Simulation summary

According to PBEsol+DMFT, Al1 Pd2 Y1 in P6_3/mmc, hexagonal ([11-20], [1-100] shear strain component = +3.38%) has a maximum PM-phase persistent d-shell moment of 0.000 Bohr magnetons, a largest instantaneous d-electron local moment of 0.719 Bohr magnetons and a quasiparticle mass enhancement of 1.006. At the DFT (PBEsol) level, Al2 Lu6 O1 in Fm-3m, cubic (remark: without LO-TO splitting) shows a highest phonon wavenumber at q = 0 (without LO–TO splitting) of 377 cm⁻¹.